| compound | symmetry | functional | ΔE_f [eV atom⁻¹] |
|---|---|---|---|
| KSm2Sb3Se8 | Pnma | r2SCAN+rVV10 | -1.15 |
| V2MgO4 | P1, triclinic | r2SCAN+U | -2.67 |
| Mg2ZnAl | Cm | r²SCAN | 0.01 |
| Ir3Zr | P6_3/mmc, hexagonal | r²SCAN | -0.74 |
| C14H16N2S | P-1 | r2SCAN+rVV10 | -0.03 |
| Mn2La2Ge2N | C2/m, monoclinic | r²SCAN | -0.91 |
| Pt3Rh3Mn2 | Pmmm, orthorhombic | r²SCAN | -0.40 |
| BiAgNaCl6 | C2/c, monoclinic | r2SCAN+rVV10 | -1.18 |
| Ra2LuCmO6 | Fm-3m, cubic | r²SCAN | -3.04 |
| Mn6O5F7 | C2, monoclinic | r2SCAN+U | -2.45 |
| U3Tl2RbSe8 | Cm, monoclinic | r2SCAN+rVV10 | -1.22 |
| CuNiZr4 | P4/mcc, tetragonal | r²SCAN | -0.21 |
| AmCu6O8Cl | Fm-3m, cubic | r²SCAN | -1.21 |
| TlK4Cl5 | I4/m, tetragonal | r2SCAN+rVV10 | -2.07 |
| Au2Ag | I4_1/amd, tetragonal | r²SCAN | -0.07 |
| AuPd | Pm-3m, cubic | r²SCAN | -0.09 |
| LaPt2Zn2 | I4/mmm | r²SCAN | -0.90 |
| Zn4CaSi3 | P4/mmm, tetragonal | r²SCAN | -0.17 |
| CaZn10In | Pmmm | r²SCAN | -0.10 |
| La3NiPd | C2/m | r²SCAN | -0.43 |
| FeMn2I6 | C2/m, monoclinic | r2SCAN+U+rVV10 | -0.71 |
| Ni9Mn2Hf | P4/mmm, tetragonal | r²SCAN | -0.27 |
| Ti5ZrC3 | C2/m, monoclinic | r²SCAN | -0.68 |
| PtCa2SrBa | P4/mmm, tetragonal | r²SCAN | -0.46 |
| ZnCaBaP2 | Cmc2_1, orthorhombic | r2SCAN+rVV10 | -1.08 |
| Ga9Co3Sm2 | Cmcm, orthorhombic | r²SCAN | -0.45 |
| ZnPt6Y2B | R-3m, rhombohedral | r²SCAN | -0.95 |
| C24H16CoN10Se2 | P-1, triclinic | r2SCAN+rVV10 | 0.09 |
| Ta4NiGa | P4/mcc | r²SCAN | -0.29 |
| Al2La2Si | Cmcm, orthorhombic | r²SCAN | -0.66 |
| Y6C2TeS3 | C2/m, monoclinic | r²SCAN | -1.61 |
| Ba3Zn2In9 | Immm | r²SCAN | -0.42 |